PBEsol predicts that Ir2Si in Fm-3m (remark: without LO-TO splitting) has a highest zone-center phonon of 390 cm⁻¹. PBEsol predicts that monoclinic WTa5 in C2/m (remark: without LO-TO splitting) has a highest zone-center phonon of 174 cm⁻¹. PBEsol gives hexagonal CdCaAsH in P63mc (remark: without LO-TO splitting) a highest zone-center phonon of 1332 cm⁻¹. r²SCAN+D3(BJ) gives trigonal GeInSbSe in P3m1 (remark: without LO-TO splitting) a highest zone-center phonon of 263 cm⁻¹. r²SCAN gives tetragonal In4PAsSb2 in I-4 (remark: without LO-TO splitting) a highest zone-center phonon of 300 cm⁻¹. r²SCAN gives hexagonal Zr2N2Se in P63/mmc (remark: without LO-TO splitting) a highest zone-center phonon of 647 cm⁻¹. PET-OMAD-S (machine-learned potential) predicts that cubic AgY2Mg in Fm-3m (remark: without LO-TO splitting) has a highest zone-center phonon of 229 cm⁻¹. r²SCAN gives half-Heusler PtHfGe (remark: without LO-TO splitting) a highest zone-center phonon of 181 cm⁻¹. PBEsol predicts that Ca2MgNBi in P4/mmm (remark: without LO-TO splitting) has a highest zone-center phonon of 415 cm⁻¹. HSE06 gives tetragonal SnInCu in P42/mmc (remark: without LO-TO splitting) a highest zone-center phonon of 163 cm⁻¹. PET-MAD-S 1.6 (machine-learned potential) predicts that trigonal Ag2LaSrSb2 in P-3m1 (remark: without LO-TO splitting) has a highest zone-center phonon of 155 cm⁻¹. SevenNet-0 (machine-learned potential) gives rhombohedral W3V2Hf2 in R-3m (remark: without LO-TO splitting) a highest zone-center phonon of 213 cm⁻¹. PET-OMAD-S (machine-learned potential) gives Mg4YSc3Ir2 in Amm2 (-2.25% biaxial strain in the (010) plane) (remark: without LO-TO splitting) a highest zone-center phonon of 265 cm⁻¹. r²SCAN predicts that hexagonal CdSrSi in P63/mmc (remark: without LO-TO splitting) has a highest zone-center phonon of 275 cm⁻¹. PBEsol predicts that rhombohedral Lu4Ba3O9 in R32 (+2% biaxial strain in the (0001) plane) (remark: without LO-TO splitting) has a highest zone-center phonon of 652 cm⁻¹. GAM predicts that hexagonal HgMg2BN3 in P63/mmc (remark: without LO-TO splitting) has a highest zone-center phonon of 1740 cm⁻¹.